Simulation summary

r2SCAN+rVV10 run on zero-bias junction of w-Al0.67Sc0.33N(0001) with Ti-terminated TiN(111) on both sides, 8 cation planes thick, ordered alloy with zigzag chains of the rarer cation, rock-salt TiN strained to fit the film, abrupt single-domain model, polarized from bottom to top, with one added H atom in the layer of cation plane 2 from the bottom, one per 55 Å², neutral cell, planes counted from the interface that the polarization points away from (remark: not checked against measurements; the electrode is strained by up to 5.6%) finished: out-of-plane polar cation–anion displacement δz in cation plane 1 = 0.55 Å, out-of-plane polar cation–anion displacement δz in cation plane 2 = 0.53 Å, out-of-plane polar cation–anion displacement δz in cation plane 3 = 0.55 Å, out-of-plane polar cation–anion displacement δz in cation plane 4 = 0.55 Å, out-of-plane polar cation–anion displacement δz in cation plane 5 = 0.55 Å, out-of-plane polar cation–anion displacement δz in cation plane 6 = 0.55 Å
r2SCAN+rVV10 run on Pt(111)/w-Al0.67Sc0.33N(0001)/Pt(111) capacitor in short circuit, 8 cation planes thick, ordered alloy with zigzag chains of the rarer cation, fcc Pt strained to fit the film, abrupt single-domain model, with Ta in place of the metal of the electrode's first plane at its top interface, polarized toward the top interface, planes counted from the interface that the polarization points away from (remark: not checked against measurements; an electrode reconstructed) finished: out-of-plane polar cation–anion displacement δz in cation plane 1 = 0.43 Å, out-of-plane polar cation–anion displacement δz in cation plane 2 = 0.51 Å, out-of-plane polar cation–anion displacement δz in cation plane 3 = 0.50 Å, out-of-plane polar cation–anion displacement δz in cation plane 4 = 0.50 Å, out-of-plane polar cation–anion displacement δz in cation plane 5 = 0.50 Å, out-of-plane polar cation–anion displacement δz in cation plane 6 = 0.50 Å
r2SCAN+rVV10 run on a shorted capacitor of polar (Pca21) HfO2 (111) between V(111) electrodes, 6 cation planes thick, bcc V strained to fit the film, abrupt single-domain model, polarization counted from cubic fluorite, planes counted from the interface that the polarization points away from (remark: not checked against measurements; an electrode reconstructed) finished: out-of-plane polar cation–anion displacement δz in cation plane 1 = 0.17 Å, out-of-plane polar cation–anion displacement δz in cation plane 2 = 0.18 Å, out-of-plane polar cation–anion displacement δz in cation plane 3 = 0.18 Å, out-of-plane polar cation–anion displacement δz in cation plane 4 = 0.18 Å, out-of-plane polar cation–anion displacement δz in cation plane 5 = 0.17 Å, out-of-plane polar cation–anion displacement δz in cation plane 6 = 0.18 Å
r2SCAN+rVV10 run on short-circuited Pt(111)/Hf0.5Zr0.5O2(111)/Pt(111) capacitor with the film in the ferroelectric Pca2_1 phase, 6 cation planes thick, ordered alloy, fcc Pt strained to fit the film, abrupt single-domain model, polarization counted from cubic fluorite, with Si in place of all the outermost cations at its top interface, polarized away from the top interface, planes counted from the interface that the polarization points away from (remark: not checked against measurements; an electrode reconstructed; the film became distorted at an interface) finished: out-of-plane polar cation–anion displacement δz in cation plane 1 = 0.04 Å, out-of-plane polar cation–anion displacement δz in cation plane 2 = 0.10 Å, out-of-plane polar cation–anion displacement δz in cation plane 3 = 0.10 Å, out-of-plane polar cation–anion displacement δz in cation plane 4 = 0.11 Å, out-of-plane polar cation–anion displacement δz in cation plane 5 = 0.11 Å, out-of-plane polar cation–anion displacement δz in cation plane 6 = 0.16 Å
r2SCAN+rVV10 run on T-phase (P4mm) PbZr0.5Ti0.5O3 (001) layer between two grounded Au (001) contacts, 17 cation planes thick, ending in (Zr,Ti)O2, ordered alloy, fcc Au strained to fit the film, abrupt single-domain model, planes counted from the interface that the polarization points away from (remark: not checked against measurements) finished: out-of-plane polar cation–anion displacement δz in cation plane 1 = 0.31 Å, out-of-plane polar cation–anion displacement δz in cation plane 2 = 0.37 Å, out-of-plane polar cation–anion displacement δz in cation plane 3 = 0.32 Å, out-of-plane polar cation–anion displacement δz in cation plane 4 = 0.42 Å, out-of-plane polar cation–anion displacement δz in cation plane 5 = 0.32 Å, out-of-plane polar cation–anion displacement δz in cation plane 6 = 0.42 Å
r2SCAN+rVV10 run on Cu(111)/w-Al0.86B0.14N(0001)/Cu(111) capacitor in short circuit, fcc copper constrained to the film's in-plane cell, ordered alloy 8 cationic layers thick with minority cations along zigzag chains, one domain, sharp interfaces, polarization directed away from the electrode next to the first layer (remark: not checked against measurements; the electrode is strained by up to 6.1%) finished: out-of-plane polar cation–anion displacement δz in cation plane 1 = 0.54 Å, out-of-plane polar cation–anion displacement δz in cation plane 2 = 0.55 Å, out-of-plane polar cation–anion displacement δz in cation plane 3 = 0.55 Å, out-of-plane polar cation–anion displacement δz in cation plane 4 = 0.55 Å, out-of-plane polar cation–anion displacement δz in cation plane 5 = 0.55 Å, out-of-plane polar cation–anion displacement δz in cation plane 6 = 0.55 Å
r2SCAN+rVV10 run on shorted VN/BaTiO3/VN ferroelectric capacitor (tetragonal P4mm film, all layers (001)-oriented), 16 cation planes thick, ending in TiO2 below and BaO above, rock-salt VN strained to fit the film, abrupt single-domain model, polarized toward the top interface, planes counted from the interface that the polarization points away from (remark: not checked against measurements) finished: out-of-plane polar cation–anion displacement δz in cation plane 1 = 0.17 Å, out-of-plane polar cation–anion displacement δz in cation plane 2 = 0.13 Å, out-of-plane polar cation–anion displacement δz in cation plane 3 = 0.15 Å, out-of-plane polar cation–anion displacement δz in cation plane 4 = 0.14 Å, out-of-plane polar cation–anion displacement δz in cation plane 5 = 0.15 Å, out-of-plane polar cation–anion displacement δz in cation plane 6 = 0.13 Å
r2SCAN+rVV10 run on shorted capacitor of wurtzite Al0.67Sc0.33N (0001) between a molybdenum (110) bottom electrode and an aluminum (111) top electrode, 8 cation planes thick, ordered alloy with zigzag chains of the rarer cation, bcc Mo and fcc Al strained to fit the film, abrupt single-domain model, polarized toward the top interface, planes counted from the interface that the polarization points away from (remark: not checked against measurements) finished: out-of-plane polar cation–anion displacement δz in cation plane 1 = 0.53 Å, out-of-plane polar cation–anion displacement δz in cation plane 2 = 0.50 Å, out-of-plane polar cation–anion displacement δz in cation plane 3 = 0.51 Å, out-of-plane polar cation–anion displacement δz in cation plane 4 = 0.51 Å, out-of-plane polar cation–anion displacement δz in cation plane 5 = 0.51 Å, out-of-plane polar cation–anion displacement δz in cation plane 6 = 0.50 Å
r2SCAN+rVV10 run on short-circuited Ir(111)/Hf0.5Zr0.5O2(111)/Ir(111) capacitor with the film in the ferroelectric Pca2_1 phase, 6 cation planes thick, ordered alloy, fcc Ir strained to fit the film, abrupt single-domain model, polarization counted from cubic fluorite, with 1/2 O added and 1/2 H added for each outermost cation at its top interface, polarized away from the top interface, planes counted from the interface that the polarization points away from (remark: not checked against measurements) finished: out-of-plane polar cation–anion displacement δz in cation plane 1 = 0.17 Å, out-of-plane polar cation–anion displacement δz in cation plane 2 = 0.15 Å, out-of-plane polar cation–anion displacement δz in cation plane 3 = 0.16 Å, out-of-plane polar cation–anion displacement δz in cation plane 4 = 0.16 Å, out-of-plane polar cation–anion displacement δz in cation plane 5 = 0.15 Å, out-of-plane polar cation–anion displacement δz in cation plane 6 = 0.22 Å
r2SCAN+rVV10 run on T-phase (P4mm) PbTiO3 (001) layer between two grounded Cu (001) contacts, 16 cation planes, bottom interface TiO2-terminated, top interface PbO-terminated, fcc Cu electrodes taking the film's in-plane lattice constant, abrupt single-domain, final polarization toward the top from spontaneous switching of the opposite starting polarity, planes counted from the bottom (remark: not checked against measurements; the electrode is strained by up to 8.7%) finished: out-of-plane polar cation–anion displacement δz in cation plane 1 = 0.33 Å, out-of-plane polar cation–anion displacement δz in cation plane 2 = 0.35 Å, out-of-plane polar cation–anion displacement δz in cation plane 3 = 0.30 Å, out-of-plane polar cation–anion displacement δz in cation plane 4 = 0.38 Å, out-of-plane polar cation–anion displacement δz in cation plane 5 = 0.29 Å, out-of-plane polar cation–anion displacement δz in cation plane 6 = 0.39 Å